[r2SCAN] Ti₂AgAl intermetallic in P4/mmm, No. 123: ρλ along the worst axis = 37.2 ×10⁻¹⁶ Ω m²
[r2SCAN] Pd₂RhSn intermetallic in I4̄m2, No. 119: ρλ along the worst axis = 13.5 ×10⁻¹⁶ Ω m²
[r2SCAN+rVV10] BaCu₂Bi₂ intermetallic in P4/nmm, No. 129: ρλ along the worst axis = 62.9 ×10⁻¹⁶ Ω m²
[r2SCAN] CaHfTiPt2 in I-4m2: ρλ along the worst axis = 31.1 ×10⁻¹⁶ Ω m²